Within DFT-PBE, Ca3In (Fm-3m) is found to have a wavenumber of the lowest-lying optical phonon at the Brillouin zone centre (negative if imaginary) of 80.39 1/cm.